Simulation summary

| Crystal | Symmetry | Theory | Near-Fermi-level density of states (DOS, window half-width ≈ 0.4 eV) [states/eV per atom] | Spin polarization ratio near the Fermi energy [%] | Maximum local spin moment [μB] |
|---|---|---|---|---|---|
| BaO4PbV | Cmcm | r2SCAN | 0.294 | 97.10 | 0.892 |